Within PBE, a slab model of the (100) surface of Al2Cd (thickness ≈ 9 Å, indexed as {110} in the underlying cubic cell, Sn substituted for the outermost Cd) is found to have a calculated electronic band gap of 0.00 eV.